Q: What does PBEsol give for a sheet of ordered Hf₀.₇₅Ti₀.₂₅S₀.₇₅Se₁.₂₅?
A: The calculated energy gap between occupied and unoccupied states is 0.119 eV.

Task: estimate the SOGGA result for substitutional Fe on the Si site (Fe_Si) in monoclinic Cu₂SiS₃ (on 1 of 6 sublattice sites).
Answer: calculated energy gap between occupied and unoccupied states 0.000 eV

Task: estimate the vdW-DF-cx result for ordered Ta₀.₅Nb₀.₅As₀.₅P₀.₅ in Cc, no. 9.
Answer: calculated energy gap between occupied and unoccupied states 0.000 eV

Q: What does r2SCAN give for LiNbO3-type ZnPbO3 in R3c?
A: The calculated energy gap between occupied and unoccupied states is 0.177 eV.

Q: What does HSE06 give for Cu substituting for Si in HfPtSi in Pnma (1 in 8)?
A: The calculated energy gap between occupied and unoccupied states is 0.000 eV.

Task: estimate the PBEsol+SOC result for Bi substituting for S (next to 2 Co, 1 Cr and 1 Mg) in MgCoCrS4 in Imma (1 in 16) (remark: doubtful: the moment doesn't fit the electron count, so bands are partly filled on this k-mesh).
Answer: calculated energy gap between occupied and unoccupied states 0.000 eV

Q: What does r2SCAN give for a neutral Ge vacancy defect (Vac_Ge) (next to 2 Si and 2 Sn) in Sn₅Ge₄Si₃ in Pm, no. 6 (supercell of 24 atoms)?
A: The calculated energy gap between occupied and unoccupied states is 0.000 eV.

Task: estimate the PBEsol result for substitutional Bi on the Sn site (Bi_Sn) in CoB₂SnO₆ in R3̄, no. 148 (on 1 of 4 sublattice sites).
Answer: calculated energy gap between occupied and unoccupied states 0.000 eV

Task: estimate the HSE06 result for a neutral Al vacancy defect (Vac_Al) (next to 1 As and 3 Sb) in In₄Al₃As₄Sb₃ in R3m, no. 160 (supercell of 42 atoms) (remark: doubtful: the moment doesn't fit the electron count, so bands are partly filled on this k-mesh).
Answer: calculated energy gap between occupied and unoccupied states 0.000 eV, M_tot per cell 1.5 μ_B and maximum local spin moment 0.305 μ_B

Q: What does SCAN+rVV10 give for neutral H in an interstitial position (Hᵢ) in tetragonal Na₃SbS₄ (supercell of 32 atoms)?
A: The calculated energy gap between occupied and unoccupied states is 0.386 eV.

Q: What does PBEsol+SOC give for Ba₃NiO₄ in R3̄c, no. 167?
A: The calculated energy gap between occupied and unoccupied states is 0.561 eV.

Q: What does PBEsol give for a neutral Sn vacancy (next to 2 Se and 4 Te) in Sn2Ge5Se3Te4 in P1 (28-atom cell)?
A: The calculated energy gap between occupied and unoccupied states is 0.000 eV.

Task: estimate the PBEsol result for Al substituting for N (site 1 of 2) in IrN2 in P21/c (1 in 24).
Answer: calculated energy gap between occupied and unoccupied states 0.000 eV

Task: estimate the r2SCAN result for a neutral Sn vacancy defect (Vac_Sn) (site 4 of 4) in ordered Sn₀.₅Ge₀.₀₆₂₅Si₀.₄₃₇₅ in P4̄, no. 81 (supercell of 32 atoms).
Answer: calculated energy gap between occupied and unoccupied states 0.000 eV

Task: estimate the DD-RSH-CAM result for substitutional Br on the O site (Br_O) (site 3 of 3) in CsNbP₂O₈ in C2/m, no. 12 (on 1 of 24 sublattice sites).
Answer: calculated energy gap between occupied and unoccupied states 4.128 eV, M_tot per cell 1 μ_B and maximum local spin moment 0.816 μ_B

Task: estimate the HSE06 result for the neutral Ga self-interstitial (Gaᵢ) in Ga₆Ge₅ in R3̄c, no. 167 (supercell of 44 atoms).
Answer: calculated energy gap between occupied and unoccupied states 0.000 eV